First-principles data

NiIrScY (F-43m) by DFT (PBEsol) -> elastic Debye temperature 276.9 K
InBP₂ (Pmc2₁) by PET-OMAD-S (machine-learned potential) -> elastic Debye temperature 447.5 K
La₃PS₂ (Immm) by r2SCAN meta-GGA -> elastic Debye temperature 325.0 K
ScYSb₂O₈ (I-4m2) by DFT (PBEsol) -> elastic Debye temperature 419.3 K
AlGa₃BP₅ (Imm2) by PET-MAD-S 1.6 (machine-learned potential) -> elastic Debye temperature 514.4 K
MgPb₂S₃ (P-3m1) by rev-vdW-DF2 -> elastic Debye temperature 262.5 K
Al₂PbS₄ (I422) by DFT (PBEsol) -> elastic Debye temperature 287.2 K
Rh₅Ti (Cmmm) by HSE06 hybrid DFT -> elastic Debye temperature 498.5 K
Mg₄Cd₂S₃Se₃ (P3m1) by DFT (PBEsol) -> elastic Debye temperature 242.0 K
Sc₂Te₃ (C2/c) by r2SCAN meta-GGA -> elastic Debye temperature 246.6 K
ZnGeN₂ (I-42d) by DFT (PBEsol) -> elastic Debye temperature 591.1 K
Bi₃Sn₂Au (Cc) by PET-MAD-S 1.6 (machine-learned potential) -> elastic Debye temperature 115.0 K
Li₂SiS₃ (Cc) by SevenNet-l3i5 (machine-learned potential) -> elastic Debye temperature 346.1 K
CoRh₅ (P4/mmm) by DFT (PBEsol) -> elastic Debye temperature 511.2 K
BaPdHgIn (R3m) by HSEsol -> elastic Debye temperature 143.2 K
Cd2Mg4S5Se (R3m) by DFT (PBEsol) -> elastic Debye temperature 267.7 K
AlPdTa (I4mm) by DFT (PBEsol) -> elastic Debye temperature 374.7 K
AgLi2AsS4 (I-42m) by DFT (PBEsol) -> elastic Debye temperature 249.6 K
InMo₃ (P4/mmm) by DFT (PBEsol) -> elastic Debye temperature 359.4 K
Rb2BaThSe4 (P2/m) by DFT (PBEsol) -> elastic Debye temperature 186.7 K
Nb₂Ca₂O₇ (C2/m) by DFT (PBEsol) -> elastic Debye temperature 383.4 K
Zn₂CuHf (F-43m) by DFT (PBEsol) -> elastic Debye temperature 271.5 K
CdInMn (Pmmm) by PET-OMat-S (machine-learned potential) -> elastic Debye temperature 294.9 K
NbRuGe (P-6m2) by DFT (PBEsol) -> elastic Debye temperature 416.9 K
NbSiC2 (R3m) by DFT (PBEsol) -> elastic Debye temperature 578.8 K
Ca₂LiAsO (P4/mmm) by DFT (PBEsol) -> elastic Debye temperature 507.1 K
ZnLuAsO (P4/nmm) by DFT (PBEsol) -> elastic Debye temperature 281.7 K
ScS (P-6m2) by r2SCAN meta-GGA -> elastic Debye temperature 541.8 K
Ba₂SiS₄ (P2₁/m) by DFT (PBEsol) -> elastic Debye temperature 241.5 K
B₃As₂Sb (P3m1) by DFT (PBEsol) -> elastic Debye temperature 582.1 K
CdK₂Cl₄ (C2/m) by DFT (PBEsol) -> elastic Debye temperature 195.3 K
Ag₂CaSe₂ (P-3m1) by DFT (PBEsol) -> elastic Debye temperature 234.7 K